Q: What does PBEsol give for Si: silicon with 2 Cu and 1 H added, and 1 Si removed, in charge state +1, structure 2148b6?
A: The energy referenced to the starting point is -0.45 eV.

Q: What does PBEsol give for GaN: GaN with 1 C, 1 Mg and 1 H added, and 2 Ga removed, in charge state +1, structure 38106a?
A: The energy referenced to the starting point is -1.48 eV.

Q: What does PBEsol give for Ru: the Ru(0001) surface with 1 F and 2 H added, structure a7214e?
A: The energy referenced to the starting point is -3.73 eV.

Task: estimate the r2SCAN result for HfO2: monoclinic HfO2 with 2 Al added, and 2 Hf and 1 O removed, structure 0baa41.
Answer: energy referenced to the starting point -0.78 eV

Q: What does r2SCAN give for Al2O3: α-Al2O3 with 1 C and 1 N added, and 1 Al and 2 O removed, structure 06fa72?
A: The energy referenced to the starting point is -1.37 eV.

Q: What does PBEsol give for InSe: monolayer InSe with 3 O and 1 Se added, structure 0d969a?
A: The energy referenced to the starting point is -5.73 eV.

Q: What does r2SCAN give for MoS2: monolayer MoS2 with 2 C and 2 H added, and 2 S removed, structure c31b6c?
A: The energy referenced to the starting point is -0.32 eV.

Q: What does PBEsol give for SiO2: α-quartz with 2 N and 1 O added, structure 11da13?
A: The energy referenced to the starting point is -9.34 eV.

Task: estimate the r2SCAN result for ZrO2: monoclinic ZrO2 with 2 Al and 1 O added, and 2 Zr removed, in charge state −1, structure 4ced53.
Answer: energy referenced to the starting point -1.17 eV

Task: estimate the PBEsol result for AlN: AlN with 1 B, 1 Sc and 1 H added, and 2 Al removed, in charge state −1, structure fa8b6c.
Answer: energy referenced to the starting point -2.13 eV

Task: estimate the PBEsol result for InAs: the InAs(110) surface with 1 O and 1 Si added, structure e941aa.
Answer: energy referenced to the starting point -0.76 eV

Task: estimate the r2SCAN result for MgO: MgO with 1 C, 1 O and 3 H added, and 1 Mg removed, in charge state +1, structure 0f4af7.
Answer: energy referenced to the starting point 0.03 eV